formula	symmetry	case	method	E_f [eV/atom]	experimental value
dysprosium palladium silicide DyPd₂Si	Pnma, #62	-	DFT-PBE	-1.0	-
(NH2S2Cl)2(S2Cl2)(Cl2)2	C2	-	r2SCAN+D4	-0.2	-
Mg₂As₂O₇	Cm, #8	-	r2SCAN+rVV10	-1.9	-
potassium silver indium telluride K₂Ag₃InTe₄	P4₂/mcm, #132	-	HSEsol	-0.6	-
FeS₂O₇	C2, #5	-	r2SCAN+U	-1.5	-
Li2SO4·H2O	P21	-	DFT (r2SCAN)	-1.7	formation enthalpy -411.57 kcal/mol for Li2SO4(H2O) (298 K)
scandium iron boride ScFeB₄	Cmmm, #65	spin-paired calculation	DFT-PBE	-0.7	-
Fe₄MnKRbO₉	Cmcm, #63	-	r2SCAN+U	-1.8	-
HfTi8C	R3m	-	DFT (r2SCAN)	-0.2	-
cubic PbRbF₃	-	-	DFT (r2SCAN)	-2.6	-
RaBa2Ac2Sb2Se2S	R3m	-	r2SCAN+rVV10	-2.0	-
Al₄ScCON₃	R3m, #160	-	DFT (r2SCAN)	-1.6	-
strontium molybdenum oxide SrMoO₃	P1̄, #2	-	r2SCAN+U	-2.6	SrMoO3 (Pm-3m): formation enthalpy -306 kcal/mol (298 K)
intermetallic Ti₃ZnGa₂Al₄	Cmmm, #65	-	DFT (r2SCAN)	-0.5	-
CsScS₄H₄	C2/m, #12	-	r2SCAN+rVV10	-0.9	-
Si6I7Br7	P1	-	r2SCAN+D4	-0.6	-
thallium tin sulfide TlSnS₂	Fd3̄m, #227	-	DFT (r2SCAN)	-0.4	-
LuOBr	P4/nmm	-	HSEsol	-3.1	-
lithium osmium nitride LiOsN₂	P6₃/mmc, #194	-	DFT (r2SCAN)	0.0	-
Mn6Co6BP5	Pm	-	DFT (r2SCAN)	-0.6	-
CaB₂S₄	I4̄, #82	-	r2SCAN+rVV10	-1.0	-
intermetallic CsCaBi	P4/nmm, #129	-	hybrid DFT (HSE06)	-0.8	-
titanium tantalum phosphide TiTaP	P6̄2m, #189	-	DFT (r2SCAN)	-0.9	-
zirconium iron silicide ZrFe₂Si₂	I4/mmm, #139	-	DFT-PBE	-0.7	-